When a neutral calcium-on-nickel antisite defect in CaNi₄Al₈ [C2/m, #12] (relative to the pure elements, supercell of 26 atoms) is calculated with r2SCAN+rVV10, the formation energy is 4.89 eV.